BeCd2SeTe2 (Imm2), (100) facet, d_slab = 8.4 Å by DFT-HSE06 => calculated band gap 2.25 eV
CdIn2SnAs2P2 (Fmm2) by DFT-HSE06 => calculated band gap 0.79 eV
CaRuGa2 (Pnma), (010) facet, d_slab = 10.2 Å by HISS => calculated band gap 0.00 eV
HfTaCN (R-3m), (11-20) surface, 7.9 Å film by DFT-HSE06 => calculated band gap 0.00 eV
MgIn2Po4 (I-42m), (101) surface, 11.4 Å film by DFT-r2SCAN => calculated band gap 0.88 eV
HfNi3Ge2 (P63/mmc), (10-10) facet, d_slab = 7.0 Å by DFT-HSE06 => calculated band gap 0.00 eV
Ge2SeTe (P21/m), ultrathin sheet, 1-layer-thick film by DFT-HSE06 => calculated band gap 0.91 eV
MgHg4S2Se3 (Imm2) by r2SCAN50 => calculated band gap 2.76 eV
MgTi2Ir2, thin film exposing the (101) face, roughly 11 angstroms thick, using the ordered phase's crystallographic axes, outermost iridium atoms replaced by rhodium by DFT-HSE06 => calculated band gap 0.00 eV
Cd3Zn2S5 (C2) by DFT-HSE06 => calculated band gap 2.45 eV
Cs2As2P (Fmmm) by GW (G₀W₀@r2SCAN) => calculated band gap 1.73 eV
KAlTe2 (C2/c) by DD-RSH-CAM => calculated band gap 3.40 eV